Relaxed structures from a DFT study of the aqueous cleavage of the Si-Si bond of SiF3-SiH2SiH3 (a cluster model of silicon) by OH⁻; 3 further explicit waters

They can include metastable forms and fragments. Learned potentials proposed many of the starting structures.

The reactants' complex (3 F, 12 H, 4 O and 3 Si atoms, charge -1, singlet), relaxed in B3LYP-D4 in a continuum of water:
22
pbc="F F F"
F -2.408 0.215 -0.021
Si -1.22 1.144 -0.578
F -0.665 1.921 0.709
F -1.985 2.293 -1.406
Si 0.329 0.066 -1.939
Si 2.233 1.422 -2.154
O -0.004 -1.171 1.928
O -2.003 -0.011 3.157
O 1.823 0.204 0.709
O -1.442 -2.772 0.439
H 0.58 -1.298 -1.433
H -0.408 -0.043 -3.23
H 2.114 2.617 -1.284
H 2.356 1.883 -3.564
H 3.454 0.657 -1.802
H 1.121 -0.353 1.202
H -1.223 -0.455 2.68
H -2.643 0.173 2.455
H 2.528 -0.424 0.497
H 0.44 -1.725 2.586
H -0.875 -2.152 1.012
H -2.102 -2.19 0.037

The products' complex (3 F, 12 H, 4 O and 3 Si atoms, charge -1, singlet), relaxed in B3LYP-D4 in a continuum of water:
22
pbc="F F F"
F -3.717 -1.329 0.176
Si -2.092 -1.083 0.202
F -1.963 -2.08 1.561
F -2.247 -0.069 -1.174
Si 1.335 0.92 -1.915
Si 1.092 2.773 -0.497
O -1.494 0.195 1.111
O 1.051 -0.18 2.133
O 1.309 -2.645 0.765
O -1.11 -2.146 -0.643
H 0.296 0.943 -2.977
H 2.672 0.965 -2.567
H 2.126 2.76 0.57
H 1.232 4.033 -1.275
H -0.249 2.774 0.146
H -1.461 1.034 0.627
H 0.125 -0.012 1.838
H 0.995 -0.257 3.097
H 1.309 -1.818 1.295
H 0.49 -2.565 0.232
H 1.222 -0.348 -1.156
H -0.921 -1.863 -1.55

An intermediate (3 F, 12 H, 4 O and 3 Si atoms, charge -1, singlet), relaxed in B3LYP-D4 in a continuum of water:
22
pbc="F F F"
F -3.108 0.129 -2.227
Si -1.768 0.359 -1.284
F -2.707 1.336 -0.221
F -0.854 -0.604 -2.406
Si -0.228 2.095 -1.643
Si 1.694 1.579 -0.393
O 1.42 -1.794 2.122
O -1.547 -0.758 -0.058
O 0.345 -2.742 -0.223
O -0.695 -0.067 2.426
H -0.688 3.449 -1.222
H 0.19 2.202 -3.071
H 1.411 1.682 1.064
H 2.137 0.186 -0.67
H 2.839 2.485 -0.691
H 1.408 -2.437 2.847
H -0.91 -1.488 -0.25
H -1.068 -0.244 1.525
H 0.81 -2.464 0.605
H 0.983 -2.582 -0.935
H -0.35 0.838 2.379
H 0.687 -1.16 2.325

An intermediate (3 F, 12 H, 4 O and 3 Si atoms, charge -1, singlet), relaxed in B3LYP-D4 in a continuum of water:
22
pbc="F F F"
F 2.028 -0.978 -2.46
Si 0.837 -0.555 -1.328
F 0.023 0.297 -2.468
F 0.314 -2.105 -1.226
Si 2.427 0.404 0.097
Si 2.69 2.638 -0.577
O -2.962 -0.474 -0.723
O -0.811 -1.23 2.077
O -0.512 -0.035 -0.159
O -3.243 -1.597 1.514
H 1.989 0.383 1.519
H 3.739 -0.289 -0.002
H 3.689 3.356 0.26
H 3.142 2.694 -1.993
H 1.392 3.357 -0.474
H -3.151 -0.96 0.197
H -0.77 -0.653 2.854
H -1.834 -1.422 1.906
H -1.491 -0.138 -0.477
H -0.525 -0.472 0.775
H -3.451 -2.538 1.418
H -3.522 0.317 -0.732

An intermediate (3 F, 12 H, 4 O and 3 Si atoms, charge -1, singlet), relaxed in B3LYP-D4 in a continuum of water:
22
pbc="F F F"
F 0.898 3.122 0.921
Si 1.063 1.649 1.509
F 1.76 1.826 2.928
F -0.423 1.164 1.803
Si -1.258 -1.966 -0.041
Si 0.387 -2.588 1.541
O 1.932 0.697 0.602
O 1.155 -0.188 -1.632
O -2.038 1.228 -1.028
O 0.045 2.136 -2.536
H -1.539 -3.356 -0.595
H -2.424 -1.894 0.935
H 1.72 -2.841 0.904
H 0.146 -3.811 2.377
H 0.649 -1.507 2.543
H 1.635 0.333 -0.325
H 0.337 -0.672 -1.342
H 0.811 0.622 -2.09
H -1.742 0.3 -0.833
H -2.101 1.649 -0.156
H -0.772 1.906 -2.024
H -0.24 2.188 -3.461
